DFT (PBEsol) run on tetragonal CoTeO in P4/nmm, no. 129 finished: bulk modulus K = 102 GPa
PET-MAD-S 1.6 (machine-learned potential) run on trigonal SrPbCu2As2 in P-3m1, no. 164 finished: bulk modulus K = 60 GPa
PET-OMAD-S (machine-learned potential) run on cubic perovskite BaNbO3 in Pm-3m, at 2 GPa finished: bulk modulus K = 186 GPa
PET-OMat-S (machine-learned potential) run on CsRbCu2SbP in P-3m1 finished: bulk modulus K = 31 GPa
r2SCAN meta-GGA run on hexagonal Hf3RhCo2Al3 in P-62m, no. 189 finished: bulk modulus K = 164 GPa
PET-OMat-S (machine-learned potential) run on orthorhombic Ru6Pd5Ni in Immm, no. 71 finished: bulk modulus K = 230 GPa
MACE-MPA-0+D3(BJ) (machine-learned potential) run on Hf2Zr2S7Se in P3m1 finished: bulk modulus K = 43 GPa
r2SCAN meta-GGA run on cubic HfPdNiAl in F-43m, no. 216 finished: bulk modulus K = 171 GPa
EAM (force field) run on orthorhombic NiAgCuAl in Pmmm, no. 47 (remark: doubtful: it relaxed to a cell whose proportions differ from the given one's by over 8%) finished: bulk modulus K = 119 GPa
PET-MAD-S 1.6 (machine-learned potential) run on cubic Fr2PdF6 in Fm-3m, no. 225 finished: bulk modulus K = 34 GPa
r2SCAN meta-GGA run on Ag2Sb2MnSe6 in C2/m, on the lattice of Ag2Sb2MnS6 finished: bulk modulus K = 92 GPa
DFT (PBEsol) run on monoclinic Mg3Y2Lu2Co2 in C2/m, no. 12, C2/m order with 75% unlike pairs finished: bulk modulus K = 52 GPa
PET-OMat-S (machine-learned potential) run on tetragonal NbCrW in P-4m2, no. 115 finished: bulk modulus K = 226 GPa
HSE06 hybrid DFT run on hexagonal CaNiSi2 in P63/mmc, no. 194 finished: bulk modulus K = 87 GPa
PET-OMat-S (machine-learned potential) run on triclinic FeCoCl3I in P1, no. 1 finished: bulk modulus K = 5 GPa
DFT (PBEsol) run on rhombohedral CdGaAsSe in R3m, no. 160, on the lattice of CdGaSbSe finished: bulk modulus K = 32 GPa